Computed values

## zinc-blende GaAs in F-43m, hydrogen interstitial complexed with the gallium vacancy (H_{i}–V_{Ga}), charge -1, spin 1/2, about Cs symmetry, nucleus: As with 4 Ga at 2.45 to 2.47 Å, 4.15 Å from the atom with the most spin, mean of 2 alike
PBEsol on HSE06 geometries results
remark: probably depends on the cell's size; the isotropic part lacks core polarization; in a test radical the isotropic part was over 25% off the all-electron value
A_iso(⁷⁵As): 5.96 MHz
b(⁷⁵As) (anisotropic hf term, A∥ = a + 2b): 8.43 MHz